{"compound": "Pt3AgCd2", "space_group": "P4/mmm", "method": "GAM", "cell volume per atom [Å^3/atom]": 18}